Simulation summary

r2SCAN+rVV10 predicts that Ir2O7Sn (Cmc2_1) has a density of 8.91 g/cm³, an energy above competing phases of 121 meV/atom, a cohesive energy of 4.92 eV/atom and a states at Fermi level of 0.18 per eV per atom.

r2SCAN predicts that GaPtSi2 (I4/mmm) has a density of 7.69 g/cm³, an energy above competing phases of 304 meV/atom, a cohesive energy of 4.59 eV/atom and a states at Fermi level of 0.40 per eV per atom.

r2SCAN predicts that Ge2NbTi3 (P6_3/mcm) has a density of 6.53 g/cm³, an energy above competing phases of 266 meV/atom, a cohesive energy of 5.10 eV/atom and a states at Fermi level of 0.70 per eV per atom.

DD-RSH-CAM with spin-orbit coupling predicts that B2InO6Sc (R-3) has a calculated band gap of 7.64 eV.

r2SCAN predicts that Fe2GeO5 (Cc) has a calculated least direct gap of 1.60 eV.

r2SCAN+rVV10 predicts that GeLaP2 (P2_1) has a calculated band gap of 0.29 eV.

r2SCAN predicts that Cr4GaNaS8 (F-43m) has a largest atomic moment of 2.75 μB, a magnetisation of 0.00 T and a lead of parallel spins over the best other order of -3 meV per magnetic atom.

r2SCAN gives CaGeO4 (Pmma) a volume of 10.7 Å³/atom.

r2SCAN+rVV10 gives Mo2Mn3Si (P63/mmc) a density of 8.29 g/cm³, an energy above competing phases of 41 meV/atom, a cohesive energy of 4.71 eV/atom and a states at Fermi level of 0.76 per eV per atom.

r2SCAN+DMFT at 600 K with a fixed double counting, paramagnetic predicts that Al2Fe4GeSi (P4/mmm) (double counting: fixed, bands: r2scan, kelvin: 600) has a paramagnet's gap by DMFT of 0.0 eV, a mass enhancement by DMFT of 1.36, an electronic heat capacity coefficient γ by DMFT, per formula unit of 21.5 mJ/(mol K²), a paramagnet's largest lasting local moment along one axis by DMFT of 0.18 μB and a largest instantaneous local moment along one axis by DMFT of 1.56 μB.

HSE06 gives AlFMoO4 (C2/c) a net moment of 0.00 μB/atom.

r2SCAN predicts that Os3Si2TiZr3 (P-62m) has a density of 10.54 g/cm³, a cohesive energy of 6.93 eV/atom and a states at Fermi level of 0.711 per eV per atom.